Simulation summary

When ordered Zn0.5Hg0.5Se0.5Te0.5 in P3m1 is calculated with Stillinger-Weber (force field), the volume is 28 Å³ per atom.

When NiCu7 in C2/m is calculated with PBEsol, the volume is 11 Å³ per atom.

We ran PBE+D3(BJ) on ordered Sn0.75Si0.25S2 in P-3m1 (on the lattice of Sn3SiSe8) and found that its mean distance to the nearest neighbour is 2.574 Å and its mean distance from the S site to its 3 nearest neighbours is 2.574 Å.

We ran PBEsol on InGaCuO4 in R3m (+2% uniaxial strain along [0001]) and found that its net magnetic moment is 0.1 μB per atom.